Task: estimate the r2SCAN+rVV10 shifted to the HSE06 gap result for CdSr2As2 (space group Cmc2_1).
Answer: long-wavelength limit of the optical refractive index n_∞ 2.97, optical permittivity ε_opt 8.84, index of refraction n for 589 nm light 3.56, long-wavelength refractive-index anisotropy 0.056, birefringence (λ = 589 nm) 0.161 and photon energy at which the direct absorption coefficient reaches 1 μm⁻¹ 1.42 eV

Task: estimate the DFT (r2SCAN) result for ZrCo6Ge6 (space group P6/mmm).
Answer: formation energy from the elements -0.2 eV atom⁻¹

Q: What does DFT (r2SCAN) give for MoZnN2 (space group P6_3/mmc)?
A: The effective mass of holes in the a–b plane is 0.77 m_0 and the effective hole mass along the crystallographic c axis is 0.86 m_0.

Task: estimate the DFT (r2SCAN) result for RhRuSrAs2 (space group I-4m2) (remark: metallic, and in good metals electrons carry most of the heat).
Answer: electronic thermal conductivity from the Wiedemann–Franz law at room temperature 17 W/m·K, K/G 2.29, P-wave velocity V_P 4.36 km s⁻¹, transverse acoustic velocity 2.29 km s⁻¹, v_m 2.56 km s⁻¹, characteristic Debye temperature Θ 281 K and minimum lattice thermal conductivity 0.67 W/m·K